Calculated properties

r2SCAN+rVV10 predicts that wurtzite-type ZnO with beryllium substituted on 8.33% of the cation sites (uniform switching path through layered-hexagonal, (0001) film, ε_biax = +2%, one quasirandom Zn44Be4O48 cell) (remark: this method missed its lab check; real films switch at far lower fields) has an intrinsic switching field from the maximum slope of the energy path, forward of 21.8 MV/cm and a homogeneous-switching coercive field from the path's steepest slope, backward of 21.6 MV/cm.
rev-vdW-DF2//r2SCAN+rVV10 gives the reaction Cl(g) → Cl(surface) on Cl-covered Co(0001) at a coverage of 9.5 Cl atoms/nm², starting from the clean surface (0.63 nm² surface cell) (remark: r2SCAN+rVV10 missed its lab check) an integral reaction energy at this coverage, averaged from zero coverage of -3.36 eV.
DD-PBE0 on HSE06 geometries gives an As–Se defect pair (As_Si–Se_Si) in diamond cubic Si (space group Fd-3m) (charge 0, spin 1/2, about C3v symmetry, nucleus: Si with 4 Si at 2.34 to 2.36 Å, 5.8 Å from the atom with the most spin, mean of 3 alike) (remark: probably depends on the cell's size; the isotropic part lacks core polarization) an isotropic HFCC of ²⁹Si of -17.9 MHz and a ²⁹Si anisotropic hyperfine parameter b (with A∥ = a + 2b) of -0.42 MHz.
DFT (r2SCAN) predicts that an O atom (bonded to 2 Hf at 2.05 to 2.14 Å and 1 Ti at 2.06 Å; 2.8 Å from the defect's centre; 2.1 Å into the amorphous HfO2 from the electrode's outer plane) at an N vacancy (in the electrode's outer plane against the amorphous HfO2) in a stack of amorphous HfO2 and amorphous SiO2 between TiN(001) electrodes with 1.7 more O per nm² (remark: one small model of the interface; the stack has a lower, rebuilt form) has an O Bader charge (ground state) of -1.34 e and an occupancy gain of the atom carrying the core hole (states within about ±1 eV of EF) of -0.01.
PBE0-D3(BJ)/SMD//B3LYP-D4 predicts that the aqueous cleavage of the Y-O bond of YF2(H2O)-OY(OH)2(H2O) (a cluster model of Y2O3) by H2O2 (keeping its O-O bond) (3 further explicit waters, etchant at 1 mol/L, a path on which the metal first binds the new group) (remark: this method missed its lab check; includes the metal's uptake of water; the metal may hold too few waters; forms with a further bridge, which can be much lower, were left out) has a ΔG of the product complex vs. separated reactants (25 °C) of -62.9 kJ/mol.
HSE06 on r2SCAN geometries predicts that a Ga atom (bonded to 5 O at 1.87 to 2.08 Å) in a-InGaZnO (In:Ga:Zn = 1:2:1) (defect-free quenched configuration #7) (remark: such values missed their lab check; a learned potential made the glass) has a ⁷¹Ga quadrupole coupling C_Q (eQV_zz/h) of -20.2 MHz.
r2SCAN+rVV10//rev-vdW-DF2 predicts that the reaction cyclo[CH(SiI2)CHCHCHCH]* → (Cp)* + SiI2* on Si/Ti-terminated C54-TiSi2(131) (axes a < b < c) (remark: the same calculation in rev-vdW-DF2 missed its lab check) has an energy barrier for the surface reaction from the adsorbed initial state of 0.79 eV.
DFT (PBEsol) gives a CuInP2S6-type monolayer of CuBiP2S6 at the transition state of uniform polarization reversal (the polar form is taken with its dipole pointing up, doped by two symmetric gates, carriers at 300 K, atoms held fixed) (remark: not checked against measurements) an electronic free energy relative to its polar form with 10×10¹³ holes per cm² of 63.48 meV per 10-atom cell, an electronic free energy relative to its polar form with 3×10¹³ holes per cm² of 123.35 meV per 10-atom cell, an electronic free energy relative to its polar form with 1×10¹³ holes per cm² of 148.47 meV per 10-atom cell, an electronic free energy relative to its polar form with no carriers of 162.61 meV per 10-atom cell, an electronic free energy relative to its polar form with 1×10¹³ electrons per cm² of 155.21 meV per 10-atom cell and an electronic free energy relative to its polar form with 3×10¹³ electrons per cm² of 141.03 meV per 10-atom cell.
r2SCAN+rVV10//rev-vdW-DF2 gives the dissociation of adsorbed Al(C2H5)3 into adsorbed Al(C2H5)2 and C2H5 on the Al/Sc-terminated Al3Sc(111) surface bearing 2.5 acetylacetonate (acac) per nm² (2.03 nm² cell, acac: acetylacetonate) (remark: the same calculation in rev-vdW-DF2 missed its lab check on clean surfaces' barriers; the layer rearranges into a higher form than its reference, and a lower one may exist; the clean surface's cell may differ in width) a transition-state energy relative to that on the clean surface, both referenced to the gas phase of 0.71 eV.
DFT (r2SCAN) predicts that a periodically ordered alloy containing 1 Cr_Mo per 16 Mo lattice sites in Mo (space group Im-3m) (uncharged Mo15Cr ordered cell, symmetry Pm-3m, pulled along [100] under uniaxial stress) (remark: run without spin, though a magnetic state lies lower at the highest stress) has an ε_trans (⊥ load, ⊥ [010]) at ε_axial = +1% of -0.2 %, an ε_trans (⊥ load, ⊥ [010]) at ε_axial = +2.5% of -0.6 %, an ε_trans (⊥ load, ⊥ [010]) at ε_axial = +5% of -1.2 %, an ε_trans (⊥ load, ⊥ [010]) at ε_axial = +7.5% of -1.8 %, an ε_trans (⊥ load, ⊥ [010]) at ε_axial = +10% of -2.4 % and an ε_trans (⊥ load, ⊥ [010]) at ε_axial = +11.2% of -2.9 %.
DD-PBE0 predicts that the F_O defect in amorphous Ga2O3 (in place of an O atom that was bonded to four Ga atoms at 1.86, 1.94, 2.05 and 2.08 Å) (remark: a learned potential made the glass; not checked against measurements; one site in one model; a lower form of another sort isn't counted) has a Fermi level, counted upwards from the conduction band minimum, at which the ion takes two electrons and parts into a neutral O vacancy and a distant ion (charge +1) of -0.95 eV.
ωB97M-V//ωB97X-D3(BJ) gives the gas-phase conversion of RhF6 to Rh(CH3CH2O)F5 via protonolysis by CH3CH2OH with release of HF (remark: this method missed its lab check on activation energies) a quartet-path enthalpy barrier at 298 K measured from the separated reactants of -66.1 kJ/mol.
ωB97M-V/SMD//B3LYP-D4 gives the aqueous cleavage of the Si-O bond of Si(OH)2-O in the ring Si(OH)2O(Si(OH)2O) (a cluster model of strained SiO2) by water (helped by H3PO4) (microsolvated by 3 extra waters, 1 mol/L etchant, associative route) (remark: this method missed its lab check) a free energy of the hydrogen-transfer transition state TS2 with respect to the isolated reactants at 25 °C of 22.9 kJ/mol and a relative free energy at 25 °C of the adduct formed as the second intermediate, with the sum of the isolated reactants set to zero of 22.4 kJ/mol.
rev-vdW-DF2 with HSE06 band edges predicts that W on Mg's site in MgAl2O4 spinel (space group Fd-3m) (with the pure elements as reservoirs) (remark: not checked against measurements) has a defect formation energy at mid-gap of 6.49 eV and a thermodynamically stable charge state at EF = E_VBM + Eg/2 of 2 e.
DFT (PBEsol) gives a lone W adatom on the Ir-alloyed Cu(111) surface, with Ir in 25% of top-layer sites (remark: the same calculation in r2SCAN+rVV10 missed its lab check on metal adatoms; the adatom is metastable, as it's lower once it enters or rearranges the surface; the added element's arrangement is assumed) a ΔE_ads from the free atom (negative = exothermic) of -5.288 eV.
DFT (PBEsol) predicts that Pt_5/1T-PtSe2 (monolayer) (most stable structure located, not reacted with the substrate) (remark: the same calculation in r2SCAN+rVV10 missed its lab check; rests on an intact structure that is metastable against reacting with the surface) has an energy gain per atom on clustering of isolated adatoms (positive if clustering is favorable) of 0.88 eV, an energy cost of splitting off one atom as an isolated adatom of 1.44 eV, an E_form per atom (vs. bulk metal) of 1.87 eV and a dissociation energy into adsorbed 3-atom and 2-atom clusters of 2.02 eV.
HSE06 ΔSCF on r2SCAN geometries gives a B–S defect pair (B_C–S_C) in 4H-SiC (space group P63mc) (4H polytype, charge +1, on the C site with 4 Si at 1.89 Å and the C site with 4 Si at 1.88 to 1.90 Å, atom: S with 4 Si at 2.17 to 2.20 Å, part of the defect) (remark: such values missed their lab check, which had only other elements) a S 2p binding energy minus that of sulfur substituting for carbon in charge state +2 of -0.53 eV.
G0W0@ωB97X-D3(BJ)//ωB97X-D3(BJ) predicts that gaseous BF3(thf) (name: trifluoro(tetrahydrofuran)boron) (remark: not checked against measurements) has a binding energy of occupied level 22 counted down from the HOMO, degenerate levels counted once of 37.3 eV.
rev-vdW-DF2 gives adsorbed CH3OH splitting into adsorbed CH3 and OH on Ru(0001) predosed with 1.3 (Cp) per nm² (surface cell area 1.59 nm²) (remark: a structure isn't fully relaxed; a lower path, on which other bonds change too, may exist) a stretched C-O bond length in the TS geometry (bond breaking) of 2.41 Å, an abs(ν_imag) at the TS, rigid slab of 298 1/cm, a q_Bader(ads) at the TS of -0.46 e and a change in forward activation energy on including zero-point energy of -0.20 eV.
DFT (r2SCAN) predicts that (101) cleavage of ZrO2 (space group P42/nmc) (tetragonal structure, cut between atomic planes 1.17 Å apart, O-terminated on both sides) has a broken-bond density of 17.5 per nm² and a longitudinal elastic constant normal to the plane of 255 GPa.
DFT (r2SCAN) gives an O atom (bonded to 4 In; 3.16 Å from the defect) at interstitial H (charge -1; as H on metal; nearest metals In at 1.8 Å, In at 2.0 Å, In at 2.1 Å, Ga at 3.2 Å and In at 3.5 Å) in amorphous In-Ga-O with In:Ga = 2:1 (remark: such values missed their lab check; a learned potential made the glass; usually not the lowest form at this charge) a ¹⁷O quadrupolar coupling constant C_Q of 2.59 MHz and a η (EFG) of 0.67.
HSE06 on r2SCAN geometries gives an In atom (bonded to 5 O; to 6 O without the defect; 2.11 Å from the defect) at an O vacancy with one H 2.8 Å away (charge -1; as H on metal; the missing O was bonded to 4 In; the metals nearest to the vacant site are In at 1.8 Å, In at 2.1 Å, In at 2.1 Å, In at 2.6 Å and In at 3.7 Å) in amorphous In2O3 (remark: such values missed their lab check, which had only other elements; a learned potential made the glass; it may ionize in a larger cell; metals trap two of the electrons, and in HSE06 such forms are almost never as stable as charge +1) an indium-115 quadrupolar coupling C_Q of 297 MHz.
HSE06 ΔSCF on r2SCAN+rVV10 geometries gives an Al atom (in C4H10AlO; bonded to O and C, and to 2 O of the surface) of the adsorbed product of the step O-AlEt2* + H2O2 → O-AlEt(OEt)* + H2O (earlier: AlEt3 monomer binds at O-H and loses Et as C2H6) on hydroxylated α-Al2O3(0001), with 15.3 bridging OH per nm² (coverage 0.73 per nm²) (remark: its lab check passed, but had no case like this; the product may have lower forms) an Al 2p3/2 chemical shift referenced to the substrate's own Al 2p3/2 line of -0.08 eV.
harmonic transition-state theory on RPBE//rev-vdW-DF2 predicts that the reaction Rh(C2H4)2(acac)* → Rh(CH3C(O)CHC(CH2)O)(C2H4)2* + H* on Rh(111) precovered with 5.7 NH per nm² (1.57 nm² cell, acac: acetylacetonate) (remark: the barrier may be far too high, as the path may not begin at the reactant's lowest pose; any barrier to entering the layer is left out; may be too fast, as any rise to the separated fragments isn't counted) has a log10 of the probability of reaction per impinging gas molecule at 300 °C, provided the layer does not block it of -35.9.
RPBE + defect scattering theory predicts that one excess Mo atom in Al8Mo3 (space group C2/m) (on the Al sublattice, displacing the host Al, monoclinic cell with β = 101°) (remark: not checked against measurements; only the initial slope, as a whole at.% may add far less; may not be converged with the cell's size; less reliable, as a host atom has left its site) has an average residual resistivity per at.% over crystal directions, dilute limit of 11400 μΩ cm per at.%.
r2SCAN+rVV10 predicts that the reaction Zr(CF3COO)* + F* + CF3COOH(g) → Zr(CF3COO)2* + HF(g) at a top Zr atom (originally bonded to 6 F) on β-ZrF4 (100) facet (1.54 nm² surface cell) (remark: not checked against measurements) has a ΔE_uptake of the ligand of -0.03 eV.
HSE06 ΔSCF gives an O atom (bonded to 3 Al at 1.72 to 1.83 Å; 2.3 Å from the defect's centre; 2.6 Å into the amorphous Al2O3 from the interface) at an O vacancy (charge 0; 4.2 Å into the amorphous Al2O3 from the interface) in a stack of all-amorphous HfO2-on-Al2O3 stack (remark: atoms' shifts narrowly missed their lab check; one small model of the interface) an oxygen 1s binding energy minus its average over the interior of the amorphous Al2O3 lacking the defect of 0.17 eV.
DFT (r2SCAN) gives a freestanding [110]-oriented nanowire, 0.97 nm in diameter, of OsSi (space group Pm-3m) (24 atoms/cell, cell formula Os12Si12, 300 K, I ∥ wire axis) (remark: not checked against measurements) a ballistic conductance Gb of 6.98 G₀, a ballistic conductance per unit area of 0.738 ×10¹⁵ S/m², a ballistic conductance per area normalized to the bulk value of 1.61 and a σ/σ_bulk in the constant relaxation time approximation with τ = τ_bulk of 0.834.
r2SCAN+rVV10 predicts that a loss peak (mostly the O-H stretch of hydrogen-bonded OH bonded to Si) in the infrared difference spectrum (after less before, reacting groups only, field normal to the surface, 20 cm-1 line width) of the step O-HfCl3* + MeOH → O-HfCl2(OMe)* + HCl (earlier: HfCl4 binds at O-H and loses Cl as HCl) on α-cristobalite SiO2(101) slab bearing 4.9 single silanols (≡Si-OH) per square nanometer of surface (cell area 1.6 nm²) (remark: not checked against measurements; the product may have lower forms) has an infrared (IR) absorption intensity lost per simulation cell, as for one line of the same height of 110 km/mol.
r2SCAN+rVV10//rev-vdW-DF2 gives the reaction Ir(C2H4)2(acac)* + O* → Ir(C2H4)2* + CH3C(O)2CHC(CH3)O* on Ir(211) precovered with 7.7 O per nm² (1.82 nm² cell, acac: acetylacetonate) (remark: the same calculation in rev-vdW-DF2 missed its lab check on clean surfaces' barriers; the barrier may be too high, as the path starts above the reactants' lowest state; the path may rise further; only an estimate, as no saddle converged) an ETS − EIS, with the reactants adsorbed separately as the initial state of 2.31 eV.
DLPNO-CCSD(T)/CBS//B3LYP-D4 plus ωB97M-V/SMD solvation predicts that the aqueous reaction H2O2 + Zr(OH)3(OZrF2(OH)) → ZrF2(OH)(OOH) + Zr(OH)4 (undissociated molecules at 1 mol/L in pure water, no explicit solvent) (remark: checked against only a few measurements) has a Gibbs free energy change for the reaction at 25 °C of 5.5 kJ/mol.
RPBE//r2SCAN+rVV10 gives the etch reaction MnCl2(s) + CF3COOH(g) → MnCl(CF3COO)(g) + HCl(g) of bulk MnCl2 (space group R-3m) (remark: only r2SCAN+rVV10 has a lab check's verdict) an overall reaction energy, normalized per atom removed of 1.19 eV.